Crystal	System	Functional	Remark	Result
thermal ALD of TiSi on Si-terminated TiSi(210) (axes b < c < a) from Ti(N(CH3)2)3Cp, then Si2Cl6, then H2	doses: 10 Pa for 2 s then 100 Pa for 10 s then 100 Pa for 10 s, with 5 s purges	a mean-field microkinetic model on r²SCAN+rVV10//rev-vdW-DF2 (worse than guessing on published processes)	this model missed its lab check; the model has no sink for the precursor's carbon, so any that stays limits growth; some by-products' volatility is assumed; no growth of TiSi, with solid TiN favoured; that may be false, as this functional puts deposition too far uphill; not yet steady	net Si growth per cycle (200 °C) 0.087 atoms/nm²; net Ti growth per cycle (200 °C) 0.00 atoms/nm²
thermal ALD of TiSi2 on Si/Ti-terminated C54-TiSi2(131) (axes a < b < c) from Ti(N(CH3)2)4, then SiHCl3, then H2	doses: 10 Pa for 2 s then 100 Pa for 10 s then 100 Pa for 10 s, with 5 s purges	a mean-field microkinetic model on rev-vdW-DF2 (worse than guessing on published processes)	this model missed its lab check; the model has no sink for the precursor's carbon, so any that stays limits growth; some by-products' volatility is assumed; whether it grows is reversed if a metal atom can join or leave the film with one halogen; saturation is unsure, as dense layers rebuild the surface; no growth of TiSi2, with solid Si3N4 favoured; that may be false, as this functional puts deposition too far uphill; not yet steady	net Si growth per cycle (300 °C) 0.029 atoms/nm²; net Ti growth per cycle (300 °C) 0.015 atoms/nm²
ZrI4/Si2Cl6/H2 thermal ALD of ZrSi2 on the Si-terminated ZrSi2(021) surface (axes c < a < b)	doses: 10 Pa for 2 s then 100 Pa for 10 s then 100 Pa for 10 s, with 5 s purges	a mean-field microkinetic model on RPBE//rev-vdW-DF2 (worse than guessing on published processes)	this model missed its lab check; some by-products' volatility is assumed; no growth of ZrSi2; that may be false, as this functional puts deposition too far uphill	net Si growth per cycle (100 °C) 0.00 atoms/nm²; net Zr growth per cycle (100 °C) 0.00 atoms/nm²; net Si growth per cycle (200 °C) 0.00 atoms/nm²; net Zr growth per cycle (200 °C) 0.00 atoms/nm²; net Si growth per cycle (300 °C) 0.00 atoms/nm²; net Zr growth per cycle (300 °C) 0.00 atoms/nm²
thermal ALD of Ti5Si3 on Si/Ti-terminated Ti5Si3(0001) from TiCpCl3, then SiHCl3, then H2	doses: 10 Pa for 2 s then 100 Pa for 10 s then 100 Pa for 10 s, with 5 s purges	a mean-field microkinetic model on rev-vdW-DF2 (worse than guessing on published processes)	this model missed its lab check; the model has no sink for the precursor's carbon, so any that stays limits growth; some by-products' volatility is assumed; no growth of Ti5Si3; that may be false, as this functional puts deposition too far uphill	net Si growth per cycle (200 °C) -0.034 atoms/nm²; net Ti growth per cycle (200 °C) -0.057 atoms/nm²
thermal ALD of NiSi2 on Si-terminated NiSi2(111) from Ni(dmap)2, then SiH3CH3	doses: 10 Pa for 2 s then 100 Pa for 10 s, with 5 s purges, dmap: 1-dimethylamino-2-propoxide	a mean-field microkinetic model on optB88-vdW//rev-vdW-DF2 (worse than guessing on published processes)	this model missed its lab check; growth from the precursor alone may be false; the model has no sink for the precursor's carbon, so any that stays limits growth; saturation is unsure, as dense layers rebuild the surface; no growth of NiSi2, with solid SiO2 favoured; that may be false, as this functional puts deposition too far uphill	net Si growth per cycle (400 °C) 0.00 atoms/nm²